DFT results

According to r2SCAN+rVV10, hydroxylated β-Ga2O3(010), with 5.8 terminal OH and 5.8 bridging OH per nm², after adsorbing 4.4 HF per nm² (1.37 nm² cell) has a mean Bader charge (added F bonded to 1 Ga) of -0.79 e and a mean F-Ga bond length (added F bonded to 1 Ga) of 1.899 Å.
According to rev-vdW-DF2//r2SCAN+rVV10, the reaction O-H* + Ru(EtCp)2 → O-Ru(EtCp)* + EtCpH (Ru(EtCp)2 = bis(ethylcyclopentadienyl)ruthenium) at a full inhibitor layer of 3-hexyne (bound by hexyne + H* → C6H11*; 2.7 per nm²) on amorphous TiO2 film surface with an areal OH density of 4.1/nm² (1.46 nm² cell) (remark: not checked against measurements; one patch of a glass that a learned potential made) has a reaction energy (from the separated reactants to the adsorbed products) of 2.36 eV.
According to ωB97M-V/C-PCM//B3LYP-D4, the aqueous cleavage of the Ge-Si bond of Ge(GeH3)(SiH3)(OH)-SiH3 (a cluster model of SiGe) by OH⁻ (3 further explicit waters, etchant at 1 mol/L, associative path) (remark: this method missed its lab check; the change with temperature is unreliable; ωB97M-V's barriers for Ge and SiGe are far above those from measured etch rates) has a log10 of the Eyring rate per bond in s⁻¹ (80 °C, 1 mol/L of etchant) of -1.4.
At the ωB97X-D3(BJ) level, gaseous MnOCl2⁻ (quintet, anion of: dichlorooxomanganese) shows a zero-point energy of 0.092 eV.
According to HSE06 ΔSCF on r2SCAN+rVV10 geometries, a Si atom (bonded to 3 C, and to O of the surface) of intact adsorbed SiMe3Cl on am-InGaZnO4 with a surface OH concentration of 6.9 per nm² (coverage 0.86 per nm²) (remark: its lab check passed, but had no case like this; one small patch, and a learned potential made the glass; the surface is metastable, as it has a lower form; partly dissociated, with a bond stretched by over 18%; at best metastable, as a reacted form is lower) has a core-level Si 2p3/2 binding energy (from the vacuum level of the adsorbate-free surface, calibrated to one measured line) of 105.88 eV.
According to r2SCAN+rVV10, Sc-doped tetragonal (P42/nmc) ZrO2 with Sc on 6.25% of cation sites and compensating vacancies on 1.56% of O sites (clamped to the polar phase's (001) plane at -1% biaxial strain, in its own lowest orientation, one quasi-random Zr30Sc2O63 cell) has a density of 5.990 g/cm³ and an effective polar phonon frequency of 228 cm-1.
At the LDA level, ZnO (wurtzite, P6_3mc) ((0001) film at +2% biaxial strain) (remark: the same calculation in r2SCAN+rVV10 missed its lab check) shows an optical permittivity perpendicular to c of 5.10 and an optical permittivity along c of 5.06.
According to r2SCAN+rVV10, the band of the O-H stretch of OH bonded to Si (2 modes per cell) at the reacting site before the step O-H* + Si2Cl6 → O-Si(SiCl3)Cl2* + HCl (SiCl3 = trichlorosilyl) on amorphous SiO2 surface model (OH coverage = 4.1 nm⁻²) (1.5 nm² cell) (remark: one small patch, and a learned potential made the glass) has a mean length of the stretching bonds of 0.959 Å and a Cartesian force constant between the bond's two atoms (along the bond) of 50.8 eV/Å².
According to optB88-vdW//rev-vdW-DF2, the reaction SiClOC(CH3)(CHC(CH3)(O))* → acac* + SiCl* on Ni/Si-terminated NiSi(010) (axes b < a < c) (acac: acetylacetonate) (remark: not checked against measurements) has a reaction energy (each species adsorbed separately) of -0.24 eV.
At the rev-vdW-DF2 level, CO* on Ru(10-15) (1.35 nm² cell) shows a work function (8.9 per nm²) of 6.73 eV, a mean Bader charge per adsorbate (8.9 per nm²) of -0.24 e, a work function (11.8 per nm²) of 6.85 eV, a mean Bader charge per adsorbate (11.8 per nm²) of -0.28 e, a work function (14.8 per nm²) of 6.68 eV and a mean Bader charge per adsorbate (14.8 per nm²) of -0.33 e.
At the r2SCAN level, an O atom (of a hydroxyl; neighbours Ga at 2.05 Å (which has 5 O), In at 2.28 Å (5 O), In at 2.34 Å (6 O); H at 0.991 Å; 0.99 Å from the defect) at interstitial H (charge +1; as a hydroxyl; nearest metals Ga at 2.4 Å, Zn at 2.6 Å, In at 2.6 Å, Ga at 2.7 Å and Zn at 2.9 Å) in amorphous oxide with a metal composition of In:Ga:Zn = 1:3:2 (remark: not checked against measurements; a learned potential made the glass; without the cell's charged background, about 0.2 eV higher per unit of positive charge; with the core hole its sign may differ) shows an initial-state O 1s binding-energy shift (relative to its element's mean in the defect-free film) of 0.88 eV and an initial-state O 1s binding-energy shift (relative to the same atom without the defect) of 1.36 eV.
According to DLPNO-CCSD(T)/CBS//B3LYP-D4 plus ωB97M-V/SMD solvation, the aqueous cleavage of the Si-C bond of Si(OH)3-C≡CH (a cluster model of a low-k film, as made or after a plasma) by OH⁻ (3 further explicit waters, etchant at 1 mol/L, associative path) (remark: this method missed its lab check; the change with temperature is unreliable) has a log10 of the Eyring rate per bond in s⁻¹ (80 °C, 1 mol/L of etchant) of 3.8.
According to HSE06 on r2SCAN+rVV10 geometries, the 180° domain wall on (010) in polar orthorhombic (Pca21) Hf0.911Si0.089O2 (with the tetragonal pattern reversed and the polar layers in register, which is locally Pbca, one random arrangement of 168 sites) (remark: not checked against measurements) has a wall energy of 45 mJ/m².
At the r2SCAN ΔSCF on r2SCAN+rVV10 geometries level, a C atom (bonded to H, N and C) of intact adsorbed pyridine on bare W(110) (coverage 0.88 per nm²) (remark: its lab check passed, but had no case like this) shows a core-level C 1s binding energy (from the Fermi level, calibrated to one measured line) of 285.17 eV.
According to r2SCAN+rVV10, a C atom (bonded to 3 C and Ru; one of 2 alike) of intact adsorbed Ru(EtCp)2 on bare, unpassivated (-111) surface of the monoclinic polymorph of HfO2 (coverage 0.76 per nm²) has a shortest bond length C-C of 1.43 Å, a longest bond length C-C of 1.50 Å, a bond length C-Ru of 2.17 Å and a height above the adsorbate-free surface's top heavy atom of 4.3 Å.
At the r2SCAN level, an O atom (bonded to 1 In and 2 Ga; 3.24 Å from the defect) at interstitial H (charge -1; as H on metal; nearest metals In at 1.7 Å, Ga at 2.6 Å, Zn at 2.7 Å, Ga at 2.8 Å and Zn at 3.1 Å) in amorphous oxide with a metal composition of In:Ga:Zn = 2:1:3 (remark: not checked against measurements; a learned potential made the glass; usually not the lowest form at this charge; includes a lasting rearrangement of the glass; without the cell's charged background, about 0.2 eV higher per unit of positive charge; with the core hole its sign may differ) shows an initial-state O 1s binding-energy shift (relative to its element's mean in the defect-free film) of 0.23 eV and an initial-state O 1s binding-energy shift (relative to the same atom without the defect) of 0.05 eV.